Calculated properties

- Ba2In4IrPd [Amm2, no. 38], (110) slab, 9.8 Å slab: rev-vdW-DF2 (remark: doubtful: it includes the strain energy of another functional's geometry) specific surface energy 0.9 J/m2
- CS5Y5 [C2/m, no. 12], (100) slab, 11.5 Å slab: r²SCAN+rVV10 (remark: doubtful: it includes the strain energy of another functional's geometry) specific surface energy 1.5 J/m2
- Pd6ScZr [P4/mmm, no. 123], Ti-for-Zr substitution, 1 out of 4: hybrid DFT (HSE06) (remark: doubtful) D(E) averaged from about 0.4 eV below to about 0.4 eV above EF 0.144 states/eV per atom
- Mo6NaSe8 [R-3, no. 148]: GFN1-xTB (tight binding) D(E) averaged from about 0.4 eV below to about 0.4 eV above EF 0.898 states/eV per atom
- PtPdGe2 [Pmn21]: hybrid DFT (HSE06) volume 16 Å^3/atom
- B4RuW [P-6m2, no. 187]: DFT-PBEsol volume 9 Å^3/atom
- ordered Cd0.25Mg0.25Hg0.25Zn0.25S [C2, no. 5]: DFT-PBEsol volume 23 Å^3/atom
- C5Hf2Nb2Ti [R3m, no. 160], neutral Hf vacancy (site 1 of 2), 40-atom simulation cell: DFT (r2SCAN) average nearest-neighbor outward relaxation at the defect site 0.075 Å, maximum atomic displacement in the host lattice 0.084 Å
- AlGe3Pt4Sr2 [P-4m2, no. 115], Si-for-Ge substitution (4-fold site), 1 out of 12: DFT (LDA) (remark: doubtful: it includes the strain energy of another functional's geometry) substitution energy -0.4 eV
- Co5Mn [P4/mmm, no. 123]: DFT (r2SCAN) D(E) averaged from about 0.2 eV below to about 0.2 eV above EF 0.748 states/eV per atom, spin polarisation in the vicinity of the Fermi level -54.02 %, maximum local spin moment 3.100 Bohr magnetons
- YScN2 [C2/m], neutral Y-on-Sc antisite (site 2 of 2), 32-atom cell, from the pure elements: DFT-PBEsol energy of formation 0.5 eV
- La3RuTe [C2/m, no. 12], (010) slab, 4.3 Å slab: DFT (r2SCAN) E_vac − EF 2.4 eV
- AsBGaP [R3m, no. 160], Zn-for-Ga substitution, at a (0001) biaxial strain of -1.2% (ordered structure's axes), site fraction 1/7: DFT (LDA) (remark: doubtful: it includes the strain energy of another functional's geometry) substitution energy 0.6 eV
- CCrNa3O7Si [P21/m, no. 11]: DFT-PBEsol Debye temperature (elastic) 489.8 K
- In2AsSb [P1], neutral Sb vacancy (site 2 of 2), 32-atom cell, from the pure elements: DFT-PBEsol energy of formation 2.2 eV
- BaGeRhSr [R3m, no. 160], Hf-for-Sr substitution, 1 out of 7: DFT (r2SCAN) a-axis length 4.347 Å, c-axis length 25.65 Å, ⟨d⟩ from the doped site to its 6 NNs 2.746 Å, volume change per atom -0.732 %
- Pt2SbSe3 [P-3], In substituting for Sb, 1 in 6: DFT-PBEsol D(E) averaged from about 0.4 eV below to about 0.4 eV above EF 0.383 states/eV per atom
- IMgO6Tl [P312, no. 149]: DFT (r2SCAN) a-axis length 5.177 Å, c-axis length 4.685 Å
- Pb3SeSn3Te5 [P2/m, no. 10]: DFT-PBEsol (remark: without LO-TO splitting) top zone-centre optical mode 132 cm^-1
- Cu4MgTi [P4/mmm, no. 123], neutral Mg-on-Ti antisite defect, 24-atom simulation cell: DFT (r2SCAN) (remark: doubtful) net spin magnetic moment per cell 1.394 Bohr magnetons
- Li2Cu2TiS4 [I-42m], (001) surface, 22.5 Å film: DFT-PBEsol calculated band gap 1.7 eV
- Ca8Mg4Sr [C2/m, no. 12]: DFT (LDA) D(E) averaged from about 0.4 eV below to about 0.4 eV above EF 1.049 states/eV per atom
- fluorite-type PtAl2 [Fm-3m], (311) surface, 14.2 Å film: BEEF-vdW (remark: doubtful: it includes the strain energy of another functional's geometry) specific surface energy 1.7 J/m2
- merenskyite (palladium ditelluride), Hf-for-Pd substitution, 1 out of 9: hybrid DFT (HSE06) D(E) averaged from about 0.4 eV below to about 0.4 eV above EF 0.351 states/eV per atom
- Al2MnTi [P4/mmm, no. 123], Fe-for-Mn substitution, 1 out of 8: DFT-PBEsol a-axis length 2.769 Å, c-axis length 7.403 Å, ⟨d⟩ from the doped site to its 12 NNs 2.630 Å, volume change per atom -0.243 %
- AgCNO [Cmcm, no. 63], Fe-for-Ag substitution, 1 out of 8: DFT (LDA) calculated HOMO-LUMO gap 0.114 eV
- stannite-type Cu2HgSe4Sn: DFT (r2SCAN) a-axis length 5.869 Å, c-axis length 11.47 Å; vs experiment: a = 5.825 Å (tetragonal)
- zinc orthostannate [Cmmm, no. 65]: DFT (r2SCAN) formation energy per atom -1.7 eV atom⁻¹
- Ca5GaGe2 [I4/mcm, no. 140], Si-for-Ge substitution, 1 out of 8: DFT (r2SCAN) substitution energy 0.4 eV
- AsP3Te4Y8 [R-3m, no. 166], Sc-for-Y substitution (next to 1 As, 2 P and 3 Te), 1 out of 16: DFT (r2SCAN) substitution energy 0.6 eV
- SrAgTeF [P4/nmm], (100) surface, 6.4 Å film: hybrid DFT (HSE06) ionization energy 3.6 eV
- uranyl fluoride [R-3m, no. 166]: DFT (r2SCAN) hole effective mass mh* harmonically averaged over directions 4.082 m_e